{"compound": "InPS2Se2", "space_group": "C2", "system": "(100) surface, 8.8 Å film", "method": "PET-MAD-S 1.6 (machine-learned potential)", "specific surface energy [J/m2]": 0.3}
{"compound": "V₂CrS₄Se₂", "space_group": "P3m1, no. 156", "method": "r2SCAN+rVV10", "unit cell dimension a [angstrom]": 3.182, "lattice parameter c [angstrom]": 19.09}
{"compound": "Mg2CoIrSn2", "space_group": "P-4m2", "method": "DFT (PBEsol)", "calculated density [g/cm³]": 8.019, "average nearest-neighbour interatomic distance [angstrom]": 2.684, "avg. distance from Co to its 12 NNs [angstrom]": 2.786, "avg. distance from Ir to its 12 NNs [angstrom]": 2.786}
{"compound": "tetragonal YSi₂", "system": "Sr(Y), 1-in-10 replacement", "method": "DFT (r2SCAN)", "substitution energy [eV]": 0.8}
{"compound": "Zr6FeAl2", "space_group": "P-62m", "system": "neutral Al vacancy, 27-atom cell, from the pure elements", "method": "hybrid DFT (HSE06)", "remark": "doubtful: it includes the strain energy of another functional's geometry", "energy of formation [eV]": 2.9}
{"compound": "GaAl5N3As3", "space_group": "P1", "system": "neutral Al vacancy (next to 5 As), 24-atom cell, from the pure elements", "method": "SCAN+rVV10", "remark": "doubtful: it includes the strain energy of another functional's geometry", "energy of formation [eV]": 0.6}
{"compound": "HfTa₂C₂", "space_group": "Immm, no. 71", "system": "Cᵢ⁰, supercell of 35 atoms", "method": "TASK", "density of electronic states g(E) within roughly 0.4 eV on either side of the Fermi level [states/eV per atom]": 0.282}
{"compound": "HfVS₂Se₂", "space_group": "Cm, no. 8", "system": "sheet, 1-layer slab", "method": "r2SCAN+D3(BJ)", "density of electronic states g(E) within roughly 0.2 eV on either side of the Fermi level [states/eV per atom]": 0.258, "spin polarization P close to the Fermi level [%]": 64.41, "highest spin moment of any atom [μ_B]": 1.343}
{"compound": "Mg₁₄NiSn", "space_group": "P6̄m2, no. 187", "system": "Cᵢ⁰, supercell of 32 atoms", "method": "DFT (r2SCAN)", "remark": "doubtful: the cells may differ in a second way, such as a distortion that only some of them made, so their differences needn't come from the stated change", "maximum change in position of a host atom [angstrom]": 1.269}
{"compound": "Pt₄Ag", "space_group": "R3̄m, no. 166", "system": "(101̄1) face, slab thickness = 9.5 Å", "method": "hybrid DFT (HSE06)", "remark": "doubtful: it includes the strain energy of another functional's geometry", "specific surface energy [J/m2]": 1.8}
{"compound": "MoRu2", "space_group": "P63/mmc", "system": "(0001) surface, 19.6 Å film", "method": "DFT (LDA)", "density of electronic states g(E) within roughly 0.2 eV on either side of the Fermi level [states/eV per atom]": 1.007}
{"compound": "NbB4", "space_group": "C2/m", "method": "DFT (PBEsol)", "K0 [GPa]": 255}
{"compound": "NbReS₂Te₂", "space_group": "Imm2, no. 44", "method": "DFT (PBEsol)", "unit cell dimension a [angstrom]": 6.983, "unit-cell edge length b [angstrom]": 7.440, "lattice parameter c [angstrom]": 10.28, "calculated density [g/cm³]": 7.444, "average nearest-neighbour interatomic distance [angstrom]": 2.493, "minimum interatomic distance [angstrom]": 2.351}
{"compound": "La₃Cu", "space_group": "Pnma, no. 62", "system": "K(La) (15-fold site), 1-in-24 replacement", "method": "r2SCAN+SOC", "density of electronic states g(E) within roughly 0.4 eV on either side of the Fermi level [states/eV per atom]": 1.187}
{"compound": "BaAl₂S₄", "space_group": "I422, no. 97", "system": "(100) face, slab thickness = 3.8 Å", "method": "HSE06+BSE", "electron–hole binding energy of the lowest direct excitonic state [eV]": 1.601, "photon energy of the first optically allowed exciton resonance [eV]": 2.951}
{"compound": "Zr₂PtNi₃Si₄", "space_group": "P4̄m2, no. 115", "system": "Zr(Si)⁰ (site 2 of 3), supercell of 40 atoms", "method": "DFT (r2SCAN)", "average nearest-neighbor outward relaxation at the defect site [angstrom]": 0.151, "maximum change in position of a host atom [angstrom]": 0.153}
{"compound": "CaCoS2O8", "space_group": "C2/m", "system": "neutral O vacancy (site 1 of 3), 36-atom cell", "method": "DFT (r2SCAN)", "average nearest-neighbor outward relaxation at the defect site [angstrom]": -0.176, "maximum change in position of a host atom [angstrom]": 0.189}
{"compound": "Y8SnSb3Te4", "space_group": "R-3m", "system": "Lu substituting for Y (next to 2 Sb, 1 Sn and 3 Te), 12.5% Lu", "method": "DFT (PBEsol)", "density of electronic states g(E) within roughly 0.4 eV on either side of the Fermi level [states/eV per atom]": 0.346}
{"compound": "CsClF₆", "space_group": "R3̄, no. 148", "system": "(112̄0) face, slab thickness = 7.9 Å", "method": "DFT (r2SCAN)", "CBM depth below vacuum [eV]": 4.6}
{"compound": "YScN₂", "space_group": "R3̄m, no. 166", "system": "(101̄0) face, slab thickness = 5.7 Å", "method": "r2SCAN+SOC", "remark": "doubtful: it includes the strain energy of another functional's geometry", "specific surface energy [J/m2]": 2.8}
{"compound": "IrGa₄Al", "space_group": "I4/mcm, no. 140", "system": "Sn(Ga), 1-in-16 replacement", "method": "DFT (r2SCAN)", "substitution energy [eV]": 0.2}
{"compound": "Ti4SiC2S", "space_group": "P-6m2", "system": "(11-20) surface, 4.6 Å film", "method": "DFT (r2SCAN)", "average nearest-neighbour interatomic distance [angstrom]": 2.148, "distance between the top and bottom atomic planes of the slab [angstrom]": 4.069, "minimum interatomic distance [angstrom]": 2.001}
{"compound": "FeIr₂", "space_group": "C2/m, no. 12", "system": "(100) face, slab thickness = 18.6 Å", "method": "DFT (r2SCAN)", "remark": "not the ground state", "computed bandgap [eV]": 0.0}
{"compound": "BaMgCuAs2", "space_group": "I-4m2", "system": "(100) surface, 6.3 Å film", "method": "DFT (r2SCAN)", "work function φ [eV]": 3.3}